crystal  system  functional  remark  mean energy change of the reaction on going from zero to this coverage [eV]  mean ΔE_rxn from 6.4 nm⁻² up to this coverage [eV]
Ge(111), each top Ge atom capped by one Cl, after adsorption of 9.6 Cl nm⁻²  reaction 1/2 Cl2(g) → Cl(surface), A = 1.25 nm² per surface cell  rev-vdW-DF2//r2SCAN+rVV10  r2SCAN+rVV10 missed its lab check on metals; a rebuilt layer, which a real surface needn't reach  -1.11  -1.23